Computed values

[DFT-LDA] GeSc2SeTe3 (Imm2), (100) slab, 8.7-Å-thick slab (remark: doubtful: it includes the strain energy of another functional's geometry): surface energy = 0.33 J/m2
[DFT (PBE)] MgSiSb2 (Pna2_1), (010) slab, 9.0-Å-thick slab: surface energy = 0.38 J/m2
[PET-MAD-S 1.6 (machine-learned potential)] La2Au2SnAs (P-6m2), (11-20) surface, 4.7 Å film: surface energy = 0.94 J/m2
[PET-OMat-S (machine-learned potential)] PtGa4 (Ccce), (110) slab, 10.1-Å-thick slab: surface energy = 0.62 J/m2